| Compound | Space group | Method | Result |
|---|---|---|---|
| SrNiRhSn2 | P4/nmm | DFT-r2SCAN | average net Bader charge per Sr atom 1.39 e; average net Bader charge per Ni atom -0.65 e; average net Bader charge per Rh atom -0.78 e; average net Bader charge per Sn atom 0.02 e |
| Sr2LaSb2 | P-3m1 | r²SCAN+rVV10 | magnitude of e²qQ/h at the Sr site 14.8 MHz; highest NQR transition frequency for Sr 2.47 MHz; principal component of the electric field gradient at the antimony site 5.22 ×10²¹ V/m²; asymmetry parameter of the electric field gradient at Sb 0.00; magnitude of e²qQ/h at the Sb site 68.6 MHz; highest NQR transition frequency for Sb 20.6 MHz |
| MnFeRu2 | P4/mmm | DFT-r2SCAN | total magnetic moment per atom 0.00 Bohr magnetons per atom |
| Fe2Rh | P-3m1 | DFT-r2SCAN | DOS at E_F 0.22 per eV per atom |
| RbPtIrO6 | P312 | DFT-r2SCAN | conduction-band effective mass 1.30 mₑ |
| rhombohedral Ta6V7 | R-3m | DFT-r2SCAN | average net Bader charge per Ta atom 0.06 e; average net Bader charge per V atom -0.05 e |
| orthorhombic Y4CoGa3 | Pmm2 | DFT-r2SCAN | single-crystal elastic constant C44 42.2 GPa; single-crystal elastic constant C55 35.8 GPa; single-crystal elastic constant C66 64.9 GPa |
| tetragonal YSc2SnC | P4/mmm | DFT-r2SCAN | DOS at E_F with SOC 0.50 per eV per atom |
| monoclinic CdMn5Cl12 | C2/m | DFT-HSE06 | largest absolute integrated magnetization in any Mn atomic sphere 4.51 μ_B |
| orthorhombic Ag2Au4Al | Cmmm | DFT-r2SCAN | σ_abs/V for a small spherical nanoparticle in water at λ = 400–700 nm 24 μm²/μm³; σ_abs/V for a small spherical nanoparticle in water at λ = 700–1350 nm 2.3 μm²/μm³ |
| orthorhombic Rb7CuAu4O2 | Immm | DFT-r2SCAN | average net Bader charge per Rb atom 0.78 e; average net Bader charge per Cu atom 0.38 e; average net Bader charge per Au atom -0.80 e; average net Bader charge per O atom -1.33 e |
| trigonal NaMo(SO4)2 | P-3 | r²SCAN+U | nearest-neighbour bond length d(S–O) 1.44 Å; nearest-neighbour bond length d(Mo–O) 2.11 Å; nearest-neighbour bond length d(Na–O) 2.84 Å |
| rhombohedral Pd3AuAs8 | R-3 | DFT-r2SCAN | resistivity–mean free path product along the worst axis 25.9 ×10⁻¹⁶ Ω m² |
| monoclinic AgCu2F5 | P21/m | r²SCAN+U | enthalpy of formation -1.67 eV/atom |
| orthorhombic MgAu2In2 | Pmmn | DFT-r2SCAN | ħω_p (intraband, unscreened) 6.87 eV; minimum Drude plasma frequency over polarization directions 5.34 eV; lowest bulk plasmon energy 10.46 eV; −Re(ε)/Im(ε) at a wavelength of 633 nm 0.60; solar absorptance at zero transmittance 28 %; T_lum (film thickness 10 nm) 23 % |
| cubic ScMgIrCu | F-43m | DFT-r2SCAN | number of electrons in occupied 3d states per Sc atom 2.0; centroid of the occupied Sc 3d PDOS (E_F = 0) -2.61 eV; number of electrons in occupied 5d states per Ir atom 8.4; centroid of the occupied Ir 5d PDOS (E_F = 0) -2.61 eV; number of electrons in occupied 3d states per Cu atom 9.8; centroid of the occupied Cu 3d PDOS (E_F = 0) -3.30 eV |
| orthorhombic La2CrB10 | Pbam | DFT-r2SCAN | d(log moment)/d(log volume) 0.76; modulus of hydrostatic compression 175 GPa |
| orthorhombic Au2GaBi | Pmmn | DFT-r2SCAN | DOS at E_F with SOC 0.38 per eV per atom |
| hexagonal BaSrPt4Sn2 | P-6m2 | DFT-r2SCAN | magnitude of e²qQ/h at the Sr site 52.6 MHz; highest NQR transition frequency for Sr 8.76 MHz; principal component of the electric field gradient at the tin site 16.5 ×10²¹ V/m²; asymmetry parameter of the electric field gradient at Sn 0.00 |
| ScZn2Ge2 | Cmcm | DFT-r2SCAN | B_0 89 GPa |
| orthorhombic TiNi6Al5 | Immm | DFT-r2SCAN | average net Bader charge per Ti atom 1.42 e; average net Bader charge per Ni atom -1.72 e; average net Bader charge per Al atom 1.78 e |
| Pd5CuAl6 | Cmmm | DFT-r2SCAN | enthalpy of formation -0.79 eV/atom |
| UNpO4 | R-3m | r²SCAN+U | number of electrons in occupied 5f states per Np atom 3.7; mean energy of the filled neptunium 5f states measured from the valence band edge -1.76 eV; number of electrons in occupied 2p states per O atom 4.7; mean energy of the filled oxygen 2p states measured from the valence band edge -4.15 eV |
| KNaBr2 | R-3m | r²SCAN+rVV10 | mean Bader basin volume V_Bader of K 21.2 Å3; mean Bader basin volume V_Bader of Na 9.9 Å3; mean Bader basin volume V_Bader of Br 44.6 Å3 |